| Compound | Space group | Case | Functional | Remark | Result |
|---|---|---|---|---|---|
| Au2In3Sb | R3m | biaxially strained by -1.5% in the (0001) plane | SCAN | - | electronic density of states near the Fermi level (within about 0.2 eV) 0.337 states/eV per atom |
| Ge2SeTe | - | nanosheet | rev-vdW-DF2 | - | electron affinity (EA) 3.84 eV |
| PtSnWS6 | P3m1 | - | rev-vdW-DF2 | - | formation energy per atom -0.49 eV atom⁻¹ |
| In5PAs2Sb2 | R3m | - | LDA | without LO-TO splitting | top zone-centre optical mode 303 cm^-1 |